[r²SCAN+rVV10] La₃As₄ in P2/c: calculated density = 6.03 g/cm3, energy relative to competing phases = 34 meV atom⁻¹, cohesive energy per atom = 5.11 eV/atom, total DOS at the Fermi energy = 0.04 per eV per atom
[r2SCAN] Ta₂O₂N in C2: calculated density = 11.66 g/cm3, energy relative to competing phases = 62 meV atom⁻¹, cohesive energy per atom = 7.50 eV/atom, total DOS at the Fermi energy = 0.01 per eV per atom
[r²SCAN+U] Co2MnSiO6 in P21/c: calculated density = 4.85 g/cm3, energy relative to competing phases = 52 meV atom⁻¹
[r2SCAN] ordered Sn₀.₂₅Si₀.₇₅ in P2/m: calculated density = 3.56 g/cm3, energy relative to competing phases = 65 meV atom⁻¹, cohesive energy per atom = 4.25 eV/atom, total DOS at the Fermi energy = 0.09 per eV per atom